First-principles data

Q: What does r2SCAN give for orthorhombic Si3GeSn2 in Imm2 (+2% biaxial strain in the (001) plane, other dimensions held)?
A: The mean distance to the nearest neighbour is 2.516 Å, the shortest distance from Sn to its first shell of neighbours is 2.604 Å and the longest distance from Sn to its first shell of neighbours is 2.776 Å.

Q: What does PBE give for orthorhombic MnFe2Pt2Pd7 in Pmm2 (on the lattice of MnFe2Pt2Ni7)?
A: The mean distance to the nearest neighbour is 2.561 Å and the mean distance from the Pd site to its 12 nearest neighbours is 2.575 Å.